With PET-OMat-S (machine-learned potential), we obtain for Sn3Ge3Se4Te2 (Cm) a bulk modulus of 30 GPa.
Calculations on a neutral Au-on-Ge antisite in Ca3AuIn3Ge2 (P31m) (27-atom cell) with r²SCAN yield a density of states within about 0.4 eV of the Fermi level of 0.256 states/eV per atom.
With r²SCAN, we obtain for the (100) sodium iodate surface (Pnma) (12.8 Å thin film) an electron affinity of 3.32 eV.
With rev-vdW-DF2, we obtain for FeMn3Se4F4 (P3m1) a volume of 17.1 Å³/atom.
Calculations on a Sn-for-Sb substitution (Sn_Sb) (next to 3 Ga and 1 In) in ordered In0.25Ga0.75P0.25Sb0.75 (Amm2) (1/12 substitution) with HSE06 yield a theoretical widest gap near the Fermi level of 0.257 eV and a theoretical gap between filled and empty levels of 0.000 eV.
Calculations on a neutral H interstitial in SnSb3 (Pmm2) (32-atom cell, Sn-rich) with HSE06 (remark: doubtful: it includes the strain energy of another functional's geometry) yield a formation energy of 0.71 eV.
With optPBE-vdW, we obtain for a neutral vacancy on the Bi sublattice (V_Bi) in Sr2HgPBi (P21/m) (supercell size: 30 atoms) a theoretical gap between filled and empty levels of 0.000 eV.
With optB86b-vdW, we obtain for ordered MoSe0.5Te1.5 (Pm) a density of states within about 0.2 eV of the Fermi level of 0.314 states/eV per atom.
Calculations on the (110) surface of ZrPdNiSn (F-43m) (4.5 Å film) with PBEsol yield a density of states within about 0.2 eV of the Fermi level of 0.867 states/eV per atom.
Calculations on copper aluminate (Fd-3m) with N12 yield a density of states within about 0.4 eV of the Fermi level of 0.489 states/eV per atom, a spin polarisation near the Fermi level of -66.87 % and a largest spin moment on one atom of 0.584 μB.
Calculations on Sc3PdSn2 (P4/mmm) with PBEsol yield an elastic constant C33 of 125.2 GPa, an elastic constant C44 of 36.01 GPa, a Poisson's ratio (Hill average) of 0.350, a longitudinal speed of sound in a polycrystal of 4.387 km/s, a transverse speed of sound in a polycrystal of 2.110 km/s and an elastic Debye temperature of 258.1 K.
Calculations on ordered Sc3Al0.5Ga0.5O (Fmmm) with WC (remark: doubtful: it includes the strain energy of another functional's geometry) yield a formation energy of -1.48 eV/atom.